Compound & Symmetry & System & Functional & Remark & Result \\
\hline
dangling bond of Si3≡Si• type near the Si(001)/Al2O3 interface & - & 0.9 Å into the Si from interface 1, the upper (001) face of Si against Al2O3, total charge +1, reaction: Si-H + H on an anion → bare Si + H2 & r2SCAN & one path at one site in one model; the end is hardly a minimum; only H's modes are counted; the same calculation in HSE06 missed its lab check & ΔE_ZPE‡ (forward, H) -0.150 eV; ZPE(TS) − ZPE(initial state), D isotope -0.106 eV; zero-point energy correction to the reverse barrier for hydrogen -0.009 eV; ZPVE correction to the reverse reaction barrier with D -0.007 eV; ZPE(final state) − ZPE(initial state), H isotope -0.140 eV; zero-point energy contribution to ΔE of reaction, with deuterium -0.099 eV \\
freestanding Hf0.5Zr0.5O2 membrane with (101) faces and 7 cation layers, derived from the monoclinic P21/c polymorph & - & plane-by-plane Hf/Zr ordering, uncovered surfaces & r2SCAN+rVV10 & the same calculation in HSE06 missed its lab check; the k-mesh can miss a band edge & ionisation energy from the bulk band edge (mean of both faces) 6.29 eV \\
gaseous MoOS2 & - & name: oxodisulfidomolybdenum & CCSD(T)//ωB97X-D3(BJ) & not checked against measurements & adiabatic IE with rearrangement upon ionization 8.69 eV; vertical EA 3.07 eV; adiabatic electron affinity EA_ad 3.46 eV; anion vertical detachment energy 3.84 eV \\
dissociative electron attachment to gas-phase TaH2F3 yielding F⁻ and TaH2F2 & - & - & PBE0-D3(BJ)//ωB97X-D3(BJ) & not checked against measurements & thermodynamic threshold energy at 0 K 2.46 eV \\
gas-phase dissociative ionization e⁻ + AsH2(SiMe3) → AsH(SiMe3)⁺ (rearranged) + H + 2 e⁻ & - & - & ωB97M-V//ωB97X-D3(BJ) & not checked against measurements & thermodynamic threshold energy at 0 K 10.45 eV \\
a-Si4O5N2 & - & reaction Si-N + NH3 → Si-NH2 + H-N of one molecule with one Si-N bond, at a typical 1.71 Å bond making Si–N–Si angles of 113° and 129°, target Si bonded to 4 N, leaving N to 3 Si & rev-vdW-DF2 on r2SCAN+rVV10 geometries & the same calculation in r2SCAN+rVV10 missed its lab check on reaction energies; a learned potential made the glass; other bonds change too; the attacked bond doesn't fully break & energy of reaction from the separated gas molecule and glass, negative when energetically favored 2.07 eV \\
Li-Hf co-doped wurtzite GaN with 2.08% Li and 4.17% Hf on the cation sites & - & zero pressure, one Ga45Hf2LiN48 SQS, single-domain state & r2SCAN+rVV10 & not checked against measurements & elastic stiffness coefficient c11 (Voigt notation) 342 GPa; elastic stiffness coefficient c12 (Voigt notation) 134 GPa; elastic stiffness coefficient c13 (Voigt notation) 103 GPa; elastic stiffness coefficient c33 (Voigt notation) 365 GPa; elastic stiffness coefficient c44 (Voigt notation) 91 GPa \\
unsupported (100) thin film of brookite-phase TiO2 with 6 cation layers & - & planes indexed using lattice constants 9.2, 5.4, 5.1 Å, after adsorption of 4 H2O on each face of the 28 Å² cell & r2SCAN+rVV10 & not checked against measurements; some molecules are loosely bound and turn easily; sensitive to the arrangement of H; the k-mesh can miss a band edge & depth of the bulk conduction band minimum below the mean vacuum level of the two faces 3.91 eV \\
Li–Mo pair (neutral atoms, isolated) & - & lowest-lying state found, measured from the free-atom dissociation limit & scalar-relativistic PBE0 & not checked against measurements & energy relative to the separated atoms at R = 0.8 Å 66.74 eV; energy relative to the separated atoms at R = 0.9 Å 42.61 eV; energy relative to the separated atoms at R = 1 Å 27.38 eV; energy relative to the separated atoms at R = 1.1 Å 17.86 eV; energy relative to the separated atoms at R = 1.2 Å 11.93 eV; energy relative to the separated atoms at R = 1.3 Å 8.281 eV \\
gas-phase electron-impact dissociative ionization e + MnH(CO) → Mn(CO)⁺ + H + 2e & - & - & PBE0-D3(BJ)//ωB97X-D3(BJ) & not checked against measurements & thermodynamic threshold energy at 0 K 9.21 eV \\
gas-phase dissociative ionization e⁻ + MoO2Cl2(SMe2) → MoOCl2(SMe2)⁺ + O + 2 e⁻ & - & - & ωB97M-V//ωB97X-D3(BJ) & not checked against measurements & thermodynamic threshold energy at 0 K 12.55 eV \\
reaction ICN(g) → CN(g) + I(g) & - & parent molecule: cyanogen iodide & PBE0-D3(BJ)//ωB97X-D3(BJ) & not checked against measurements & ΔE_diss(0 K) 3.49 eV \\
MoO2(NH)Cl2 adsorbed on Mo/N-terminated β-Mo2N(001) & - & - & rev-vdW-DF2 & - & nearest-neighbour distance from adsorbate Mo to surface Mo 2.86 Å; smallest bond length between Cl of the adsorbate and Mo of the surface 2.44 Å; smallest bond length between N of the adsorbate and Mo of the surface 1.97 Å; smallest bond length between O of the adsorbate and Mo of the surface 1.92 Å; longest Mo-Cl bond length in the adsorbate 2.67 Å; Mo–N bond distance in the adsorbate 1.92 Å \\
Cl-covered Si(001)-2×1 with rebonded SB steps & - & reaction GeH4(g) + Cl* → GeH3* + HCl(g) (exchange with a surface group; the two bonds swap partners) at a surface Si atom that is rebonded to a step, 4.73 nm² cell & rev-vdW-DF2//r2SCAN+rVV10 & not checked against measurements & adsorption energy before reaction, E(adsorbed) − E(separated) -0.22 eV; energy change on going from the separated reactants to the separated products 0.44 eV; reaction energy from separated reactants to adsorbed products, before desorption 0.43 eV; ΔE_des of the gaseous product 0.01 eV \\
diamond (carbon) & - & Be at a substitutional site, M_tot = 3 μ_B at q = +1, M_tot = 2 μ_B at q = 0 & HSE06 & the spin is unsure; such values missed their lab check & energy released on relaxing charge state +1 from the equilibrium geometry of charge state 0 to its own 0.24 eV; dimensionless Huang–Rhys coupling constant S for the defect relaxing in charge state +1 from its charge 0 geometry 2.3; effective harmonic phonon energy of the q = +1 potential energy curve in the +1/0 configuration coordinate diagram 103 meV; energy released on relaxing charge state 0 from the equilibrium geometry of charge state +1 to its own 0.28 eV; dimensionless Huang–Rhys coupling constant S for the defect relaxing in charge state 0 from its charge +1 geometry 2.3; effective harmonic phonon energy of the q = 0 potential energy curve in the +1/0 configuration coordinate diagram 125 meV \\
Os3Sn7 & #229 & crystal structure from r2SCAN & r2SCAN+SOC & - & ρλ at constant λ 36.8 ×10⁻¹⁶ Ω m² \\
acetylacetone (enol) adsorbed on bare monoclinic HfO2(-111) & - & coverage 0.76 per nm², reacted: split into C5H7O2 (on Hf) and H (on O), 1 O-H bond opened & r2SCAN+rVV10 & other products may be lower & reactive chemisorption energy, gas-phase reference (negative = exothermic) -2.88 eV \\
wurtzite AlN & P63mc & vacancy of N, charge 0, spin 1/2, about Cs symmetry, nucleus: N with 4 Al at 1.88 to 1.90 Å, 4.82 Å from the atom with the most spin, mean of 2 alike & DD-PBE0 on HSE06 geometries & - & isotropic ¹⁴N hfcc 15.0 MHz; ¹⁴N anisotropic hyperfine constant b (A∥ = a + 2b) 1.56 MHz; quadrupolar coupling constant C_Q for nitrogen-14 0.18 MHz; integrated spin magnetization in the atom's Voronoi volume 0.037 electrons \\
Mo(110) + 3.6 I nm⁻² (terrace) & - & etch step *MoI3 + *I → MoI4(g) (the Mo is an adatom, and takes I from the terrace), periodic surface cell, 1.12 nm² in area & RPBE//r2SCAN+rVV10 & not checked against measurements & reaction energy with the adsorbed products as the final state -0.08 eV \\
cleavage of hydrogen from surface-bound SiHI3, with SiI3 and H both staying adsorbed, on tetragonal WSi2(112) terminated by silicon & - & - & r2SCAN+rVV10//rev-vdW-DF2 & not checked against measurements; a pose with a barely broken bond is lower & reaction energy at infinite separation of the adsorbed species -1.61 eV \\
rhombohedral barium titanate & - & substitutional C on the Ba site, best-case growth conditions for incorporation, μ_C = 0 eV and μ_Ba = -4.23 eV with the elemental standard states as zero & r2SCAN with HSE06 band edges & not checked against measurements & formation energy E_f of the defect with charge +2 for a Fermi level at the top of the valence band -1.85 eV; formation energy E_f of the defect with charge 0 for a Fermi level at the top of the valence band 4.79 eV; defect formation energy at mid-gap 2.11 eV \\
Ru on W's site beside a vacancy of S in free-standing monolayer 2H-WS2 & - & - & HSE06 & such sites, shapes and spins missed their lab check & net spin polarization N_↑ − N_↓ in the -1 charge state 1 Bohr magnetons; d_NN(Ru–S), q = -1 2.30 Å; net Bader charge of Ru in the -1 charge state 0.42 e \\
the Ta vacancy on Al/Ta-terminated D022 Al3Ta(112) & - & ideal cut & r2SCAN & this method missed its lab check on pure metals' adatoms; uses lower magnetic states in which it wasn't relaxed & energy barrier to migration parallel to [11-1] 5.83 eV; Q_∥ (E_f + E_m) for diffusion parallel to [11-1], stoichiometric crystal at 300 °C 6.05 eV \\
the 180° domain wall on (010) in polar orthorhombic (Pca21) Hf0.929Y0.036Nb0.036O2 & - & with the tetragonal pattern reversed and the polar layers in register, which is locally Pbca, one random arrangement of 168 sites & PBEsol on r2SCAN+rVV10 geometries & not checked against measurements; its three steps pass no Nb & mean barrier for the wall to move one step, held flat (with oxygen crossing the cation plane) 283 mJ/m² \\
gas-phase dissociation AlMe(OH2)⁺ → Al(OH2)⁺ + CH3 & - & - & ωB97M-V//ωB97X-D3(BJ) & not checked against measurements & D(0 K) 1.33 eV \\
O-site Cl dopant in amorphous InGaZnO (In/Ga/Zn = 3/1/1) & - & O site, originally CN = 3 with r(O–In) = 2.06, 2.06, 2.17 Å, E_C − E_F = 0, w.r.t. ½Cl2 and ½O2 & HSE06 & a learned potential made the glass; not checked against measurements; one site in one model; includes a lasting rearrangement of the glass & formation energy in charge state -1 2.16 eV \\
beta-silicon nitride & - & substitutional C on the Si site, charge -3, spin 1/2, about C1 symmetry, nucleus: Si with 4 N at 1.72 to 1.74 Å, 2.51 Å from the atom with the most spin & r2SCAN on HSE06 geometries & this charge is never the stable one & integrated spin magnetization in the atom's Voronoi volume 0.007 electrons \\
Ru(PhEt)(chd) adsorbed on Ru(10-11) & - & PhEt: ethylbenzene, chd: 1,3-cyclohexadiene & r2SCAN+rVV10//rev-vdW-DF2 & the same calculation in rev-vdW-DF2 missed its lab check & chemisorption or physisorption energy (negative if bound) -2.58 eV; formation energy relative to Ru(s), CH4(g) and H2(g) 14.09 eV \\
amorphous phase of In-Ga-Zn-O with 2:3:1 cation stoichiometry & - & O atom (neighbours Ga at 1.92 Å (which has 5 O), Ga at 1.94 Å (5 O), Zn at 2.03 Å (4 O), In at 2.43 Å (6 O)), defect-free, melt-quenched sample 1 & r2SCAN & not checked against measurements; a learned potential made the glass & initial-state O 1s binding energy relative to the average for oxygen in the defect-free film 0.09 eV \\
Nb5Pd4P4 & I4/m & r2SCAN structure & PBEsol + Boltzmann transport with a constant relaxation time & the same calculation in r2SCAN missed its lab check on Hall coefficients for a constant mean free path & ordinary Hall effect (OHE) coefficient in a weak a-axis magnetic field at 295 K (negative for electrons) 0.846 ×10⁻¹⁰ m³/C; normal Hall coefficient at 295 K in a weak magnetic field parallel to c (negative for n-type conduction) 8.94 ×10⁻¹⁰ m³/C; direction-averaged initial slope dρ_H/dB of the ordinary Hall resistivity at 295 K (negative if electron-like) 3.54 ×10⁻¹⁰ m³/C \\
process CH3C(O)OOH + GeH(GeH3)2(SiH3) → CH3COOH + GeH(GeH3)2(OSiH3) in the aqueous phase & - & pure water as a continuum only, non-dissociated solutes at 1 mol/L & DLPNO-CCSD(T)/CBS//B3LYP-D4 plus ωB97M-V/SMD solvation & checked against only a few measurements & ΔG_rxn at 25 °C -420.8 kJ mol⁻¹ \\
single Ir atom on free-standing monolayer 1H-TaS2 with a single Ta vacancy & - & - & r2SCAN+rVV10 on rev-vdW-DF2 geometries & not checked against measurements; leaving the opening costs more; noisy, as this method makes the sheet falsely magnetic & activation energy for penetration of the sheet from its lowest-energy site 4.72 eV \\